Computed values

ωB97X-D3(BJ) run on transition state of the gas-phase reaction Ru(C2H5)Cp(CO)2 + Si(OH)(CH3)(OSiH3)2 → Ru(OSi(CH3)(OSiH3)2)Cp(CO)2 + C2H6, singlet path; second reactant: a molecular model of a silanol beside a methyl; surface modeled: a low-k organosilicate finished: breaking Ru–C bond length = 2.37 angstrom, Mayer bond index of the breaking Ru···C bond = 0.58, breaking H–O bond length = 1.14 angstrom, Mayer bond index of the breaking H···O bond = 0.47, r(Ru–O) for the bond being formed = 2.18 angstrom, BO_Mayer(Ru–O) of the forming bond = 0.34
HSE06 on r2SCAN geometries run on amorphous In-Ga-Zn-O (In:Ga:Zn = 10:1:1), In atom (bonded to 5 O at 2.08 to 2.20 Å), defect-free, melt-quenched sample 2 (remark: such values missed their lab check, which had only other elements; a learned potential made the glass) finished: ¹¹⁵In NQCC (C_Q) = 182 MHz
ωB97M-V//ωB97X-D3(BJ) run on gas-phase dissociative ionization e⁻ + AlMePh → AlMe + Ph⁺ + 2 e⁻ (remark: not checked against measurements) finished: 0 K thermochemical threshold energy = 10.28 eV
transition-state theory on HSE06-D3(BJ)//r2SCAN+rVV10 run on bare Ge(001)-2×1 surface, reaction SiH3CH3(g) → SiH2CH3* + H* (dissociative adsorption) at neighbouring atoms of two dimers in one row (bare Ge and bare Ge), 2.56 nm² surface cell (remark: r2SCAN+rVV10 missed its lab check on barriers) finished: base-10 logarithm of the per-site rate (s⁻¹, per free site) of barrier crossing from the gas at 1 Torr and 300 °C = 0.6, base-10 logarithm of the per-site rate (s⁻¹, per free site) of barrier crossing from the gas at 1 Torr and 400 °C = 0.8, base-10 logarithm of the per-site rate (s⁻¹, per free site) of barrier crossing from the gas at 1 Torr and 500 °C = 1.0, log10 of the surface reaction rate constant in s⁻¹, starting from the adsorbed state, at 300 °C = 6.2, log10 of the surface reaction rate constant in s⁻¹, starting from the adsorbed state, at 400 °C = 7.1, log10 of the surface reaction rate constant in s⁻¹, starting from the adsorbed state, at 500 °C = 7.8
ωB97M-V//r2SCAN+rVV10 run on MeCHO adsorbed on Si0.5Ge0.5(100)-(2×1), with one H on each dimer atom, adsorbed without dissociation, 0.82/nm² (remark: not checked against measurements; one random arrangement of the alloy; at best metastable, as a reacted form is lower in r2SCAN+rVV10) finished: binding energy to the surface (negative if bound) = -0.38 eV
PBEsol run on wz-GaN:Sr,Hf with 12.5% Sr and 12.5% Hf as percentages of all cation sites, stress-free, Ga36Sr6Hf6N48 SQS supercell, one configuration (remark: not checked against measurements) finished: square of the thickness-mode electromechanical coupling factor kt = 2.9 %
rev-vdW-DF2 run on atomic chlorine on the Si-terminated (011) face of RhSi with the MnP structure (lattice axes b < a < c), surface cell area 1.58 nm² (remark: not checked against measurements) finished: average formation energy per adsorbate with respect to Cl2 gas, 0.6 adsorbates/nm² = -2.21 eV, average formation energy per adsorbate with respect to Cl2 gas, 2.5 adsorbates/nm² = -2.19 eV, average formation energy per adsorbate with respect to Cl2 gas, 3.8 adsorbates/nm² = -2.16 eV, average formation energy per adsorbate with respect to Cl2 gas, 5.1 adsorbates/nm² = -2.13 eV, average formation energy per adsorbate with respect to Cl2 gas, 6.3 adsorbates/nm² = -2.00 eV, average formation energy per adsorbate with respect to Cl2 gas, 7.6 adsorbates/nm² = -1.93 eV
r2SCAN+rVV10 run on a-SiO2 with OH coverage of 4.1 nm⁻², N atom (in a molecule with no bond to the surface; bonded to 2 C and Ta; one of 4 alike) of intact adsorbed Ta(NMe2)5, coverage 0.69 × 10¹⁴ cm⁻² (remark: one small patch, and a learned potential made the glass; the surface is metastable, as it has a lower form; at best metastable, as a reacted form is lower) finished: bond distance R(N–C) = 1.45 angstrom, bond distance R(N–Ta) = 2.02 angstrom, vertical position with respect to the top non-H surface atom prior to adsorption = 1.2 angstrom
r2SCAN run on grain-boundary H in fcc Cu (Σ9 asymmetric tilt, planes (111)/(-1-15), axis [1-10]), most stable solute configuration, Γ = 1/1.00 atoms/nm² finished: minimum H-Cu distance from the solute = 1.72 angstrom, net Bader charge of the H solute = -0.30 e, atomic volume of the H solute (Voronoi) = 7.7 Å^3
transition-state theory on r2SCAN+rVV10 (no better than guessing on published processes) run on clean (110) surface of tungsten in comparison with amorphous SiO2 bearing 4.1 OH per square nanometer, initial uptake of (cyclopentadienyl)tris(dimethylamido)hafnium after the inhibitor benzenethiol (100 Pa; a full layer wherever it stays), precursor gas at 10 Pa (remark: this method missed its lab check on sticking probabilities; first steps on ideal surfaces, not a film's selectivity; one patch of a glass that a learned potential made; the slab has a lower form; this approach missed its lab check on selectivity; uptake on W(110) is rough) finished: lg of the substrate-to-substrate uptake rate ratio, W(110) divided by SiO2, T = 150 °C = -5.3, lg of the substrate-to-substrate uptake rate ratio, W(110) divided by SiO2, T = 250 °C = -6.4, lg of the substrate-to-substrate uptake rate ratio, W(110) divided by SiO2, T = 350 °C = -7.1
ωB97M-V/SMD//B3LYP-D4 with 12 explicit outer waters and a learned potential's vibrations run on aqueous conversion of [Ru(CH3N5)2(OH)2(H2O)2]⁺ (octahedral, doublet, ligand bound by 2 ring N, protonated at ring N ×2) to [Ru(CH2N5)(CH3N5)(OH)(H2O)3]⁺ (octahedral, doublet, ligand bound by 2 ring N, protonated at ring N), balanced by liquid water; ligand, in any protonation state: 5-aminotetrazolate (remark: not checked against measurements; unsure by about 10 kJ/mol) finished: standard-state Gibbs free energy change (25 °C) = 4.0 kJ mol⁻¹
transition-state theory on RPBE//r2SCAN+rVV10 run on a-HfO2 with 6.7 F/nm², etch step *HfF5 + *O + HF(g) + H2O(g) → *HfF5-F + *O-H + H2O(g) (HF splitting its H-F bond over HfF5 and O, with H2O as the proton's relay), at a site where one Hf atom starts bonded to F at 1.89, F at 2.06, F at 2.09, F at 2.15, F at 2.16, O at 1.96 Å, 1.19 nm² cell (remark: not checked against measurements; a barrierless path may exist; a higher saddle may lie on the way; a lower path may exist; one patch of a glass that a learned potential made; one site of one small amorphous model; the products lie above the transition state; the saddle may be that of another motion; the surface is metastable, as it has a lower form) finished: log10 of the surface reaction rate constant in s⁻¹ at 25 °C, from the adsorbed state = 0.0, log10 of the surface reaction rate constant in s⁻¹ at 250 °C, from the adsorbed state = 5.9, log10 of the surface reaction rate constant in s⁻¹ at 600 °C, from the adsorbed state = 9.0